Crystal & Space group & Method & Mixing enthalpy with respect to Fd$\bar{3}$m ZnAl$_{2}$O$_{4}$ and Fd$\bar{3}$m MgAl$_{2}$O$_{4}$ [meV atom⁻¹] \\
\hline
Al$_{4}$ZnMgO$_{8}$ & F$\bar{4}$3m & RPBE & -1.592 \\